formula & symmetry & system & functional & remark & transition level above valence band (+3/+1) [eV] & transition level below conduction band (+3/+1) [eV] \\
\hline
MgZnO$_2$ & Pmc2$_1$, No. 26 & B interstitial, ordered alloy & r2SCAN with HSE06 band edges & a lower state may be missing; an unsure finite-size correction; the host's gap may be too narrow & 2.71 & 1.16 \\